Calculations on LaPtSbO6 (space group P312, trigonal) ((10-10) biaxial strain, ε = -1.6%) with DFT (PBEsol) yield an E(ε) − E(0) of 4.222 meV/atom and a mean in-plane stress (negative in compression) of -3.029 GPa.